| Formula | Space group | Case | Method | Remark | Result | experiment |
|---|---|---|---|---|---|---|
| MnKCO3F | P-6m2 | - | PET-OMat-S (machine-learned potential) | not the ground state | softest optical mode frequency at q = 0 (negative if unstable) -235.7 cm⁻¹ | - |
| VSnS4 | P-3m1 | -1% uniaxial strain along [1-100] | PBE+D3(BJ) | - | avg. transverse strain εT 0.284 % | - |
| TaScH2 | Pmmm | (001) biaxial strain, ε = +1.5% | PBEsol | - | longest Ta–X distance (X = first-shell neighbor) 1.907 Å; out-of-plane strain normal to (001) -1.329 % | - |
| Mo5W3 | P2/m | - | r2SCAN | - | cell parameter a 5.243 Å; unit-cell edge length b 4.480 Å; lattice parameter c 5.463 Å; mass per unit volume 13.55 g/cc; mean nearest-neighbour (NN) spacing 2.731 Å; lattice parameter β (conventional cell) 100.1 ° | - |
| NiCoTiSi6 | I4mm | uniaxially strained by +1.5% along [100] | CHGNet 0.3.0 (machine-learned potential) | - | E_strained − E_unstrained 0.913 meV/atom; axial stress under uniaxial loading (tensile positive) 1.348 GPa | - |
| HfZrGe2O8 | I-4 | - | r2SCAN | doubtful | directionally averaged hole effective mass (harmonic mean) 1.446 mₑ | - |
| Sn3CuAu2 | C2/m | (100) biaxial strain, ε = -1.2% | r2SCAN | - | cell parameter a 13.23 Å; unit-cell edge length b 4.256 Å; lattice parameter c 9.053 Å; mass per unit volume 10.60 g/cc; mean nearest-neighbour (NN) spacing 2.691 Å; smallest first-neighbour distance of gold 2.618 Å | - |
| ZrHfSi2O8 | I-4m2 | (001) biaxial strain, ε = +1.5% | LDA | - | cell parameter a 6.640 Å; lattice parameter c 5.876 Å; mass per unit volume 5.818 g/cc; mean nearest-neighbour (NN) spacing 1.709 Å; smallest first-neighbour distance of zirconium 2.142 Å; longest Zr–X distance (X = first-shell neighbor) 2.236 Å | - |
| Lu2YTiO6 | R32 | - | LDA | - | maximum spin magnetic moment on a single atom 0.684 μB | - |
| InBi2SbSe6 | R3m | - | rVV10 | - | average electron effective mass 0.21 mₑ | - |
| cubic perovskite cesium lead fluoride | - | uniaxially strained by -1% along [111] | HSE06@PBE | - | calculated energy gap 3.2 eV | - |
| SnO | Fm-3m | - | LDA | doubtful: it includes the strain energy of another functional's geometry | formation energy -1.0 eV/atom | SnO (tetragonal, P4/nmm): formation enthalpy = -286 kJ/mol |